Simulation summary

At the LAK on r²SCAN geometries level, an O atom (bonded to 3 Ga; 3.23 Å from the defect) at an O vacancy holding one H (charge +1; as H on metal; the missing O was bonded to 2 Ga and 1 Zn; nearest metals Ga at 1.8 Å, Zn at 2.2 Å, Ga at 2.8 Å, Ga at 3.1 Å and Ga at 3.3 Å) in amorphous Ga-Zn-O with Ga:Zn = 2:1 (remark: such values missed their lab check; a learned potential made the glass) shows a quadrupole coupling C_Q of ¹⁷O of 5.39 MHz.
At the optB88-vdW//rev-vdW-DF2 level, NH3* on Cl-precovered Rh(111), 7.0 Cl nm⁻² (simulation cell of 1.01 nm² in the surface plane) (remark: the same calculation in rev-vdW-DF2 missed its lab check on clean surfaces) shows an adsorption energy (negative if bound) of -1.20 eV and a change in adsorption energy from the clean surface (positive if weaker) of -0.07 eV.